Task: estimate the rev-vdW-DF2 result for SiH(ads) on Ir(211) (slab cell with a surface area of 1.09 nm²).
Answer: work function (7.3 per nm²) 4.60 eV, mean Bader charge per adsorbate (7.3 per nm²) 0.96 e, work function (9.1 per nm²) 4.44 eV, mean Bader charge per adsorbate (9.1 per nm²) 0.95 e, work function (11.0 per nm²) 4.27 eV and mean Bader charge per adsorbate (11.0 per nm²) 0.93 e